Computed values

Formula & Space group & System & Theory & Remark & top zone-centre optical mode [cm-1] \\
\hline
ZnMoN2 & No. 186 & +3% biaxial strain in the (10-10) plane, other dimensions held & PET-MAD-S 1.6 (machine-learned potential) & without LO-TO splitting & 768 \\